Calculated properties

When water-induced Zr–O bond scission in aqueous Zr(OH)₃-OZr(OH)₃ (a molecular model of ZrO₂) (no additional explicit waters, 1 M etchant, hydrolysis path) is calculated with LC-ωPBE-D3(BJ)/SMD//B3LYP-D4 (remark: this method missed its lab check; includes the metal's uptake of water; the metal may hold too few waters; forms with a further bridge, which can be much lower, were left out), the ΔGRC relative to isolated reactants (T = 25 °C) is -13.7 kJ/mol, the Gibbs energy of activation Δ‡G from separated reactants (zirconium–oxygen bond cleavage, T = 25 °C) is 40.7 kJ/mol and the relative free energy of the product complex (PC) at 25 °C, with the sum of the isolated reactants set to zero is 32.4 kJ/mol.